Within LAK, Pd3SnCd4Li8 (space group Pm-3m, #221) (remark: doubtful: it includes the strain energy of another functional's geometry) is found to have a ΔHf of -0.3 eV/atom.

Within DFT (PBEsol), CdGeN2 (space group P3m1) is found to have a ΔHf of 0.2 eV/atom.

Within DFT (PBEsol), ZnTlY3As2P2 (space group Cmm2, #35) is found to have a ΔHf of -0.7 eV/atom.

Within DFT (PBEsol), HfTi2N3 (space group I4/mmm) is found to have a ΔHf of -1.9 eV/atom.